Computed values

| compound | symmetry | system | theory | result |
|---|---|---|---|---|
| PtPbPO6 | P312 | - | r2SCAN | E_form -1.29 eV atom⁻¹ |
| magnesium scandium oxide (MgSc3O) | Pm-3m | [110], [001] shear strain component = +1.5% | HSE12 | wavenumber of the lowest-lying optical phonon at the Brillouin zone centre (negative if imaginary) 217.5 1/cm |
| calcium iridium hydride (Ca2IrH5) | I4mm | - | PBEsol | wavenumber of the lowest-lying optical phonon at the Brillouin zone centre (negative if imaginary) 151.7 1/cm |
| cadmium mercury zinc sulfide (CdHgZn2S4) | P-42m | [110], [001] shear strain component = +1.8% | r2SCAN | wavenumber of the lowest-lying optical phonon at the Brillouin zone centre (negative if imaginary) 41.35 1/cm |